Computed values

Ti3Re4Si [Im-3m, cubic] was studied in r2SCAN meta-GGA, where its atomic volume equals 14.4 Å3/atom.

Within r2SCAN meta-GGA, a neutral Be vacancy (V(Be)) in CdBeTe2 [I-42d, tetragonal] (Be-rich) is found to have an energy of formation of 2.49 eV.

a Ni7Pd(331) slab [Fm-3m, cubic] was studied in r2SCAN meta-GGA, where its specific surface energy equals 2.21 J m⁻².

A dilute Cu solute in ScCo2Si [Fm-3m] was studied in r2SCAN meta-GGA, where its copper heat of solution equals 0.61 eV, its dissolution energy of copper at saturation equals 0.70 eV, its change in crystal volume on incorporating a single copper impurity equals 0.1 Å³ and its heat of solution at saturation minus that from the element equals 0.09 eV.

η-Ti3Cr3O was studied in r2SCAN meta-GGA, where its bulk modulus K equals 212 GPa.

Within DFT (PBEsol), a CaRh3Ga2(20-21) slab [P6/mmm, hexagonal] is found to have a specific surface energy of 1.58 J m⁻².

SrMgCdP2 [Cm] was studied in DFT (PBEsol), where its density equals 4.16 g/cm³ and its signed distance to the hull of all other phases (positive above) equals 5 meV/atom.

Within DFT (PBEsol), CsLuSc2Zr2N6 [P-3m1, trigonal] is found to have an E_form of -1.67 eV/atom.

CaPb2O3 [Pnma, orthorhombic] was studied in r²SCAN+rVV10, where its density equals 7.39 g/cm³, its signed distance to the hull of all other phases (positive above) equals 56 meV/atom and its atomisation energy per atom equals 4.71 eV/atom.

Ni7Cu5 [P6_3, hexagonal] was studied in r2SCAN meta-GGA, where its shear modulus equals 75 GPa and its tensile modulus equals 198 GPa.

Within r2SCAN meta-GGA, Mn3VON3 [R3m] is found to have an atomic volume of 11.8 Å3/atom.

La3Sc2Ga3O12 garnet was studied in HSE06 hybrid DFT, where its computed Eg (direct) equals 5.02 eV and its computed band gap in the presence of spin-orbit coupling equals 4.99 eV.

Y2Te2S [R-3m, rhombohedral] was studied in rev-vdW-DF2, where its E_form equals -1.59 eV/atom.

Within r²SCAN+rVV10, Ba3(P2S6)S [P63] is found to have an atomic volume of 29.9 Å3/atom.

a Ga5AlSb5As(10-10) slab [P3m1, trigonal] was studied in r²SCAN+rVV10, where its specific surface energy equals 0.61 J m⁻².

Within DFT (PBEsol), Hf6Hg4C5 [P-3m1] is found to have a computed band gap of 0.00 eV.

BaLa3Ac2Sb2Te4 [P4/mmm, tetragonal] was studied in r²SCAN+rVV10, where its surface energy for the energetically favored orientation and termination equals 0.42 J m⁻² and its electron work function for the energetically most favorable surface orientation and termination equals 1.99 eV.

Within HSE06 hybrid DFT, Mg2ZrO4 [C2/m, monoclinic] is found to have a computed Eg (direct) of 5.57 eV and a computed band gap in the presence of spin-orbit coupling of 5.57 eV.

ScHf8TiN12 [P2/m, monoclinic] was studied in r2SCAN meta-GGA, where its computed band gap equals 0.00 eV.

HfZrN2IBr [P21/m] was studied in HSE06 hybrid DFT, where its computed band gap equals 2.77 eV.

Within r²SCAN+rVV10, AgNb2F12 [P-1, triclinic] is found to have a density of 4.22 g/cm³, a signed distance to the hull of all other phases (positive above) of -5 meV/atom and an atomisation energy per atom of 4.79 eV/atom.

Within r2SCAN meta-GGA, a LaY2Ag3F12(01-12) slab [P3, trigonal] is found to have a specific surface energy of 0.62 J m⁻².

Within r²SCAN+rVV10, Rb2ZnSnTe4 [I-42m] is found to have a density of 5.15 g/cm³, a signed distance to the hull of all other phases (positive above) of -10 meV/atom and an atomisation energy per atom of 2.86 eV/atom.

K2Ba3O4 [R-3m, rhombohedral] was studied in r2SCAN meta-GGA, where its bulk modulus K equals 41 GPa.

Within r2SCAN meta-GGA, the (10-10) surface of Zr30BeIn4CBi18 [P31m] is found to have a specific surface energy of 0.97 J m⁻².

Within r²SCAN, harmonic, PrCu16Zn7AlGe7S32 [Cm, monoclinic] is found to have a softest optical mode frequency at the Γ point (r2SCAN, negative for an unstable mode) of 37 1/cm, a maximum Γ-point phonon frequency ω_max (r²SCAN, no non-analytic term correction) of 469 1/cm, a lowest cell-doubling phonon frequency (r2SCAN, negative if imaginary) of 28 1/cm, a r2SCAN imaginary soft-mode frequency (most negative value, 0 if none) of 0 1/cm, a r²SCAN maximum phonon frequency ω_max of 471 1/cm and a mean vibrational frequency from the r²SCAN functional of 210 1/cm.

SbSeBr [P2_1/m, monoclinic] was studied in r²SCAN+D4, where its energy barrier for interlayer sliding equals 1.06 meV Å⁻² and its sliding energy barrier (higher value if there are two interlayer gaps) equals 1.06 meV Å⁻².

Hf4Ta2Mo4Pb3 [P4/mmm] was studied in r2SCAN meta-GGA, where its atomic volume equals 20.6 Å3/atom.

InMo3S3 [P63/m] was studied in r²SCAN+rVV10, where its E_form equals -0.60 eV/atom.

Within r2SCAN meta-GGA, Mn2CoBe3 [P6_3/mmc, hexagonal] is found to have a density of 5.50 g/cm³, a signed distance to the hull of all other phases (positive above) of 50 meV/atom, an atomisation energy per atom of 3.98 eV/atom and a DOS at EF of 0.28 per eV per atom.

Within r²SCAN+rVV10, RbLi2Bi2SbTe3Se3 [P3m1, trigonal] (no spin) is found to have an E_form of -0.70 eV/atom.

BaO6 [C2/m, monoclinic] was studied in r²SCAN+rVV10, where its maximum atomic magnetic moment μ_max equals 0.26 μB, its net magnetization equals 0.00 T and its E(lowest non-FM order) − E(FM) equals -21 meV per magnetic atom.